[r²SCAN+rVV10] Sc2CI (space group P63/mmc), face: (0 0 1): average surface energy γ_avg of the Wulff particle = 0.81 J/m^2, area fraction of the dominant facet family in the Wulff shape = 42 %, flatness of the equilibrium crystal habit = 2.15, elongation ratio of the Wulff shape = 1, Wulff shape sphericity Ψ = 0.86, ΔE_f (5 nm particle) = -0.802 eV per atom
[r2SCAN meta-GGA] WVC2 (space group P6_3/mmc, No. 194): net spin moment = 0.01 μB per atom
[r2SCAN meta-GGA] Cu8HfTa7O24 (space group P2), neutral O vacancy: M_tot(with vacancy) − M_tot(pristine) = -2 μ_B
[r2SCAN meta-GGA] Pa4Cu2O11 (space group C2/c, No. 15): bulk elastic modulus = 138 GPa